When the C54 TiSi2(001) / 4 atomic planes of hcp Ti(0001) / C54 TiSi2(001) junction (bottom crystal first, 7:19:7 matched surface cells, up to 1.2% strain, close-packed rows rotated 11° in the second crystal and 11° from those in the third, indexed with a < b < c) is calculated with PBEsol + Landauer transport (remark: the same calculation in r2SCAN missed its lab check on sharp joins of pure metals; an idealized interface; its magnetic state is unsure; a lower structure may exist), the specific resistance is 3.65 fΩ m², the mean electron reflection probability is 65.9 % and the Landauer conductance per area is 0.1809 ×10¹⁵ S/m².
We ran PBEsol + Landauer transport on the Mo(110)/PtAl(001) contact (bcc Mo, B20 PtAl) (lower crystal first, 20:6 ratio of surface cells, max. strain 1%, 6° between close-packed directions of adjacent crystals) (remark: the same calculation in r2SCAN missed its lab check on sharp joins of pure metals; an idealized interface) and found that its specific resistance is 6.40 fΩ m², its mean electron reflection probability (incident from the lower Mo) is 90.9 %, its mean electron reflection probability (incident from the upper PtAl) is 47.9 % and its Landauer conductance per area is 0.1084 ×10¹⁵ S/m².
We ran r2SCAN + Landauer transport on the Σ29 (423)[11-2] symmetric tilt grain boundary in bcc Ta (remark: this method missed its lab check) and found that its specific resistance is 0.687 fΩ m², its mean electron reflection probability is 54.2 % and its Landauer conductance per area is 0.7882 ×10¹⁵ S/m².
When the interface between bcc Mo(110) and CsCl-structured RuSi(110) (lower crystal first, 11:6 ratio of surface cells, max. strain 1.8%, 9° between close-packed directions of adjacent crystals) is calculated with PBEsol + Landauer transport (remark: the same calculation in r2SCAN missed its lab check on sharp joins of pure metals; an idealized interface), the specific resistance is 3.57 fΩ m², the mean electron reflection probability (incident from the lower Mo) is 84.6 %, the mean electron reflection probability (incident from the upper RuSi) is 51.6 % and the Landauer conductance per area is 0.1906 ×10¹⁵ S/m².
We ran LAK + Landauer transport on the asymmetric 50.1° grain boundary (2 -3 0)/(-2 8 -7) (Σ39) in fcc Rh (remark: the same calculation in r2SCAN missed its lab check; a form of nearly equal energy has another resistance) and found that its specific resistance is 0.426 fΩ m², its mean electron reflection probability (incident from the (2 -3 0) grain) is 50.3 %, its mean electron reflection probability (incident from the (-2 8 -7) grain) is 49.4 % and its Landauer conductance per area is 1.171 ×10¹⁵ S/m².
When the interface between Al- and Al$_2$-terminated θ-CuAl$_2$(110) slabs with 3.3 interfacial N atoms per nm² (stack order bottom → top, close-packed rows ∥) is calculated with LAK + Landauer transport (remark: the same calculation in r2SCAN missed its lab check on sharp joins of pure metals; an idealized interface), the specific resistance is 0.887 fΩ m², the mean electron reflection probability is 43.8 % and the Landauer conductance per area is 0.4944 ×10¹⁵ S/m².
When the Σ5 (310)[001] symmetric tilt grain boundary in rock-salt TiC is calculated with LAK + Landauer transport (remark: the same calculation in r2SCAN missed its lab check on pure metals' clean boundaries), the specific resistance is 25.2 fΩ m², the mean electron reflection probability is 88.9 % and the Landauer conductance per area is 0.03524 ×10¹⁵ S/m².
When the bcc Mo(110) / 29 O atoms per nm² / hcp Ru(0001) junction (listed from the bottom up, matched at 14:15 surface cells, strained by up to 1.4%, each crystal's close-packed rows turned from the last one's by 11°) is calculated with r2SCAN + Landauer transport (remark: this method missed its lab check on sharp joins of pure metals; an idealized interface; a lower structure may exist), the specific resistance is 16.7 fΩ m², the mean electron reflection probability (incident from the lower Mo) is 95.1 %, the mean electron reflection probability (incident from the upper Ru) is 96.6 % and the Landauer conductance per area is 0.05727 ×10¹⁵ S/m².
When the bcc Mo(110) / one sheet of graphene / bcc Mo(110) junction (stack given bottom to top, 6:8:6 coincidence cells, strain up to 2.3%, sequential in-plane rotations 7° then 7° of the close-packed rows relative to the layer below, sheet referenced to its zigzag rows) is calculated with r2SCAN + Landauer transport (remark: this method missed its lab check on sharp joins of pure metals; an idealized interface; a layer is distorted or partly rebuilt), the specific resistance is 2.93 fΩ m², the mean electron reflection probability is 77.3 % and the Landauer conductance per area is 0.2639 ×10¹⁵ S/m².
When the planar fault with fault vector ≈ [0.34 -0.32 0.29] obtained by relaxing the 1/2[1 -1 1](1 2 1) APB in CsCl-type IrAl is calculated with PBEsol with spin–orbit coupling + Landauer transport (remark: the same calculation in r2SCAN missed its lab check on pure metals' clean boundaries; it slid to another displacement vector as it relaxed), the specific resistance is 6.99 fΩ m², the mean electron reflection probability is 68.2 % and the Landauer conductance per area is 0.09762 ×10¹⁵ S/m².
We ran LAK + Landauer transport on the hcp Ru(0001) / ScAl(110) (CsCl type) junction (lower crystal first, 10:4 ratio of surface cells, max. strain 0.9%, 6° between close-packed directions of adjacent crystals) (remark: the same calculation in r2SCAN missed its lab check on sharp joins of pure metals; an idealized interface) and found that its specific resistance is 2.88 fΩ m², its mean electron reflection probability (incident from the lower Ru) is 86.8 %, its mean electron reflection probability (incident from the upper ScAl) is 41.0 % and its Landauer conductance per area is 0.2219 ×10¹⁵ S/m².
When the Σ41 (910)[001] symmetric tilt grain boundary in bcc W is calculated with r2SCAN + Landauer transport (remark: this method missed its lab check; may not be converged), the specific resistance is 0.564 fΩ m², the mean electron reflection probability is 33.3 % and the Landauer conductance per area is 0.5898 ×10¹⁵ S/m².
When the C54 TiSi2(001) / 6.8 Cl atoms per nm² / C54 TiSi2(001) junction (listed from the bottom up, close-packed rows parallel, with a the shortest axis and c the longest) is calculated with r2SCAN + Landauer transport (remark: this method missed its lab check on sharp joins of pure metals; an idealized interface; a lower structure may exist), the specific resistance is 12.7 fΩ m², the mean electron reflection probability is 87.2 % and the Landauer conductance per area is 0.06885 ×10¹⁵ S/m².
We ran LAK + Landauer transport on the D022 Al3Nb(112) / 7 atomic planes of N-terminated rock-salt TiN(111) / D022 Al3Nb(112) junction (lowest layer named first, shared in-plane supercell holding 3:10:3 surface cells, peak strain 3.1%, angle between close-packed rows across the lower interface 28°, across the upper 28°, metal on both sides oriented alike) (remark: the same calculation in r2SCAN missed its lab check on sharp joins of pure metals; an idealized interface; sensitive to the cell, as the crystal has few channels; a lower structure may exist) and found that its specific resistance is 21.8 fΩ m², its mean electron reflection probability is 67.8 % and its Landauer conductance per area is 0.03101 ×10¹⁵ S/m².
When the CsCl-type NiAl(110) / 4 atomic planes of bcc Mo(110) / CsCl-type NiAl(110) junction (bottom-up layer order, 4:6:4 surface meshes in the common cell, largest strain 2.5%, in-plane misorientation of close-packed rows 16° between layers 1 and 2 and 16° between layers 2 and 3) is calculated with r2SCAN + Landauer transport (remark: this method missed its lab check on sharp joins of pure metals; an idealized interface), the specific resistance is 1.85 fΩ m², the mean electron reflection probability is 66.1 % and the Landauer conductance per area is 0.3573 ×10¹⁵ S/m².
When the ZrSi$_2$/O/ZrSi$_2$ stack ((001)-oriented C49 leads, 2.4 O atoms/nm²) (stack order bottom → top, close-packed rows ∥) is calculated with LAK + Landauer transport (remark: the same calculation in r2SCAN missed its lab check on sharp joins of pure metals; an idealized interface; may not be converged), the specific resistance is 1.04 fΩ m², the mean electron reflection probability is 27.9 % and the Landauer conductance per area is 0.2680 ×10¹⁵ S/m².
When the Σ75 (7-51)[11-2] symmetric tilt grain boundary in fcc Cu is calculated with r2SCAN + Landauer transport (remark: this method missed its lab check), the specific resistance is 0.0891 fΩ m², the mean electron reflection probability is 9.39 % and the Landauer conductance per area is 1.054 ×10¹⁵ S/m².
When the Σ17(334) coincidence site lattice boundary between fcc aluminum grains tilted symmetrically about [1-10] is calculated with LAK + Landauer transport (remark: the same calculation in r2SCAN missed its lab check), the specific resistance is 0.343 fΩ m², the mean electron reflection probability is 32.0 % and the Landauer conductance per area is 0.9325 ×10¹⁵ S/m².
When the fcc Cu(111) / about 10 Å of melt-quenched Ta / fcc Cu(111) junction (lowest-energy sample out of 3 small ones, listed bottom-up, close-packed directions aligned, the two leads aligned) is calculated with PBEsol + Landauer transport (remark: the same calculation in r2SCAN missed its lab check on sharp joins of pure metals; a learned potential made the glass; the film is partly ordered), the specific resistance is 2.09 fΩ m², the mean electron reflection probability is 70.0 % and the Landauer conductance per area is 0.3342 ×10¹⁵ S/m².
When the 39° (2 -1 2)/(3 -7 14) asymmetric grain boundary in C11b MoSi$_2$ is calculated with LAK + Landauer transport (remark: the same calculation in r2SCAN missed its lab check on pure metals' clean boundaries; a lower structure may exist; a form of nearly equal energy has another resistance; sensitive to the cell, as the crystal has few channels), the specific resistance is 24.2 fΩ m², the mean electron reflection probability (incident from the (2 -1 2) grain) is 72.9 %, the mean electron reflection probability (incident from the (3 -7 14) grain) is 74.6 % and the Landauer conductance per area is 0.03042 ×10¹⁵ S/m².
When the (31-42) twin boundary of HCP Ti is calculated with LDA + Landauer transport (remark: the same calculation in r2SCAN missed its lab check; may depend on the cell's size; its magnetic state is unsure), the specific resistance is 2.52 fΩ m², the mean electron reflection probability is 61.7 % and the Landauer conductance per area is 0.2448 ×10¹⁵ S/m².
When the (-5 9 -4)/(-18 7 11) asymmetric tilt boundary of fcc iridium with a 56.4° rotation around the common [111] axis is calculated with PBEsol + Landauer transport (remark: the same calculation in r2SCAN missed its lab check; may depend on the cell's size; may not be converged), the specific resistance is 0.606 fΩ m², the mean electron reflection probability (incident from the (-5 9 -4) grain) is 54.8 %, the mean electron reflection probability (incident from the (-18 7 11) grain) is 55.0 % and the Landauer conductance per area is 0.9069 ×10¹⁵ S/m².
We ran LAK + Landauer transport on the fcc Au(111) / bcc W(110) junction (stacking listed from the bottom, 14:15 coincidence supercell, up to 1.3% strain, close-packed rows aligned) (remark: the same calculation in r2SCAN missed its lab check; an idealized interface) and found that its specific resistance is 3.53 fΩ m², its mean electron reflection probability (incident from the lower Au) is 75.7 %, its mean electron reflection probability (incident from the upper W) is 70.9 % and its Landauer conductance per area is 0.2077 ×10¹⁵ S/m².
We ran LAK + Landauer transport on the asymmetric 73° grain boundary (1 0 -1)/(2 -1 -9) in D023 Al3Zr (remark: the same calculation in r2SCAN missed its lab check on pure metals' clean boundaries) and found that its specific resistance is 3.17 fΩ m², its mean electron reflection probability (incident from the (1 0 -1) grain) is 59.1 %, its mean electron reflection probability (incident from the (2 -1 -9) grain) is 52.9 % and its Landauer conductance per area is 0.1769 ×10¹⁵ S/m².
We ran r2SCAN + Landauer transport on two hcp ruthenium(10-10) electrodes joined by 6.9 nitrogen atoms per square nanometre (stack order bottom → top, close-packed rows ∥) (remark: this method missed its lab check on sharp joins of pure metals; an idealized interface; it has moments that may be an artifact) and found that its specific resistance is 0.725 fΩ m², its mean electron reflection probability is 50.6 % and its Landauer conductance per area is 0.6982 ×10¹⁵ S/m².
When the Σ5 (210)[001] symmetric tilt grain boundary in CsCl-type RhAl is calculated with PBEsol + Landauer transport (remark: the same calculation in r2SCAN missed its lab check on pure metals' clean boundaries), the specific resistance is 3.24 fΩ m², the mean electron reflection probability is 59.1 % and the Landauer conductance per area is 0.1826 ×10¹⁵ S/m².
We ran LAK + Landauer transport on two MnP-type NiSi(010) electrodes joined by 3.5 F atoms per nm² (stack order bottom → top, close-packed rows ∥) (remark: the same calculation in r2SCAN missed its lab check on sharp joins of pure metals; an idealized interface) and found that its specific resistance is 1.59 fΩ m², its mean electron reflection probability is 46.8 % and its Landauer conductance per area is 0.2946 ×10¹⁵ S/m².
When the CoSi/C/CoSi stack ((001)-oriented B20 leads, 7.8 C atoms/nm²) (stack order bottom → top, close-packed rows ∥) is calculated with LDA + Landauer transport (remark: the same calculation in r2SCAN missed its lab check on sharp joins of pure metals; an idealized interface; sensitive to the cell, as the crystal has few channels; its magnetic state is unsure; a lower structure may exist), the specific resistance is 41.0 fΩ m², the mean electron reflection probability is 76.2 % and the Landauer conductance per area is 0.01860 ×10¹⁵ S/m².
When the Σ13 (510)[001] symmetric tilt grain boundary in C11b WSi2 is calculated with PBEsol + Landauer transport (remark: the same calculation in r2SCAN missed its lab check on pure metals' clean boundaries; sensitive to the cell, as the crystal has few channels), the specific resistance is 7.59 fΩ m², the mean electron reflection probability is 50.7 % and the Landauer conductance per area is 0.06685 ×10¹⁵ S/m².
When the Σ5 (430)/(100)[001] asymmetric tilt grain boundary in CsCl-type NiAl is calculated with LAK + Landauer transport (remark: the same calculation in r2SCAN missed its lab check on pure metals' clean boundaries), the specific resistance is 0.990 fΩ m², the mean electron reflection probability (incident from the (430) grain) is 51.0 %, the mean electron reflection probability (incident from the (100) grain) is 48.6 % and the Landauer conductance per area is 0.5029 ×10¹⁵ S/m².
When the asymmetric 27.8° grain boundary (2 -8 7)/(-10 4 1) (Σ13) in fluorite NiSi2 is calculated with LAK + Landauer transport (remark: the same calculation in r2SCAN missed its lab check on pure metals' clean boundaries), the specific resistance is 4.64 fΩ m², the mean electron reflection probability (incident from the (2 -8 7) grain) is 71.3 %, the mean electron reflection probability (incident from the (-10 4 1) grain) is 70.3 % and the Landauer conductance per area is 0.1527 ×10¹⁵ S/m².
When the rock-salt ZrN(001) / hcp Ru(0001) junction (lower crystal first, 3:5 ratio of surface cells, max. strain 1.1%, 14° between close-packed directions of adjacent crystals) is calculated with r2SCAN + Landauer transport (remark: this method missed its lab check on sharp joins of pure metals; an idealized interface), the specific resistance is 2.22 fΩ m², the mean electron reflection probability (incident from the lower ZrN) is 68.3 %, the mean electron reflection probability (incident from the upper Ru) is 80.2 % and the Landauer conductance per area is 0.3345 ×10¹⁵ S/m².